Calculated properties

Ga substituting for Al (site 2 of 3) in Ru6Al5P (C2/m) (1 in 10) was studied in HSE (remark: doubtful: it includes the strain energy of another functional's geometry), where its energy of substitution equals 0.87 eV.

Sn substituting for As in Co4AsSb3 (Pmm2) (1 in 4) was studied in HSE (remark: doubtful: it includes the strain energy of another functional's geometry), where its energy of substitution equals 0.36 eV.

A 2D slab of MoVPt2Se8 (P2) (2-layer-thick film) was studied in vdW-DF-cx (remark: doubtful: the cells may differ in a second way, such as a distortion that only some of them made, so their differences needn't come from the stated change), where its computed energy band gap equals 0.00 eV.

Within r²SCAN, a neutral vacant germanium site (Va_Ge) (site 3 of 9) in ordered Sn0.4375Ge0.5625 (P3m1) (Ge-rich case, periodic cell with 48 atoms) (remark: doubtful) is found to have a formation energy of 1.57 eV.

Within GGA-PBEsol, a neutral vacant lanthanum site (Va_La) (site 4 of 5) in La12AgAl3 (P4/mmm) (32-atom supercell) is found to have a DOS within ~0.4 eV of EF of 1.218 states/eV per atom.

Within r²SCAN, neutral palladium on the bismuth site (Pd_Bi) in Bi2Pd (Fm-3m) (24-atom supercell) is found to have an average nearest-neighbor outward relaxation at the defect site of 0.068 Å and a max. displacement of host atoms of 0.203 Å.

Within HSE, ordered Hf0.25Zr0.75P (P3m1) is found to have a DOS within ~0.4 eV of EF of 0.238 states/eV per atom.

Sr3Au2Sn2 (C2/m) was studied in r2SCAN+SOC, where its DOS within ~0.4 eV of EF equals 0.447 states/eV per atom.

As measured, Cu2ZnSnS4 (I-42m) has a = 5.427, c = 10.848 Å (kesterite, powder, X-ray diffraction). Within GGA-PBEsol, Cu2ZnSnS4 (I-42m) is found to have a lattice parameter along the a axis of 5.379 Å and a cell length c of 10.75 Å.

Within GGA-PBEsol, a neutral vacant aluminum site (Va_Al) (next to 9 Al, 1 Rh and 1 Ru) in RuRhAl12 (Amm2) (28-atom supercell) is found to have a DOS within ~0.4 eV of EF of 0.300 states/eV per atom.

A 2D slab of ScOCl (Pmmn) (layer count 1) was studied in LDA (remark: doubtful: it includes the strain energy of another functional's geometry), where its E_f equals -3.26 eV atom⁻¹.

A gold atom occupying a palladium lattice site (Au_Pd) (site 2 of 4) in NbPd9Al2 (P4/mmm) (1-in-36 replacement) was studied in r²SCAN, where its lattice parameter along the a axis equals 3.904 Å, its cell length c equals 11.66 Å, its average distance from the dopant site to its 12 nearest neighbors equals 2.764 Å and its relative variation of the volume per atom equals 0.327 %.

The (10-11) surface plane of Pd4Ag (R-3m) (film 7.1 angstroms in thickness) was studied in BEEF-vdW, where its work function equals 5.09 eV.

Within r²SCAN, the (001) surface plane of YScSn (P4/nmm) (film 8.1 angstroms in thickness) is found to have a DOS within ~0.2 eV of EF of 0.375 states/eV per atom.

Within GGA-PBEsol, the (0001) surface of Ag6Al (R-3) (11.6 Å film) is found to have a work function of 4.70 eV.

The (100) surface plane of ordered SrMg0.5Zn0.5Bi2 (I-4m2) (film 9.1 angstroms in thickness) was studied in r²SCAN (remark: doubtful), where its work function equals 3.63 eV.

IrGeSe (P21) was studied in PET-OMAD-S (machine-learned potential), where its lowest zone-centre optic mode frequency (negative when imaginary) equals 93.03 cm⁻¹.

Within PBEsol+DMFT, FeVO4 (Imma) is found to have a maximum long-time d-shell magnetic moment in the paramagnetic phase of 4.604 μ_B and a largest instantaneous d-shell magnetic moment of 4.647 μ_B.

Within r2SCAN+SOC, a neutral vacant arsenic site (Va_As) (site 2 of 2) in Y6As3TeS2 (C2/m) (36-atom supercell) is found to have a DOS within ~0.4 eV of EF of 0.364 states/eV per atom.

A cadmium atom occupying a silver lattice site (Cd_Ag) (site 3 of 4) in Pd3Ag7 (P-1) (1-in-21 replacement) was studied in r2SCAN+SOC, where its DOS within ~0.4 eV of EF equals 0.277 states/eV per atom.

Measurements on MnPt3 (Pm-3m) find an ordered moment of 3.6 μB (for Mn). Cu3Au-type MnPt3 was studied in HSE, where its DOS within ~0.4 eV of EF equals 0.509 states/eV per atom, its spin polarisation in the vicinity of the Fermi level equals 6.80 % and its largest single-site spin moment (m_max) equals 4.349 μ_B.

A bromine atom occupying a sulfur lattice site (Br_S) in a sheet of ordered MoS0.5SeTe0.5 (x_Br = 25%) was studied in PBEsol+SOC, where its total spin magnetic moment of the cell equals 0.998 μ_B, its largest single-site spin moment (m_max) equals 0.416 μ_B and its magnitude of the largest atomic orbital magnetic moment equals 0.010 μ_B.

Within GGA-PBEsol, a neutral Zr interstitial in NaCuZr2F11 (P-1) (30-atom cell, from the pure elements) is found to have a formation energy of -3.60 eV.

Within PBEsol+U, Ga15NiSb16 (I-43m) (remark: doubtful: the moment doesn't fit the electron count, so bands are partly filled on this k-mesh) is found to have a largest single-site spin moment (m_max) of 0.808 μ_B.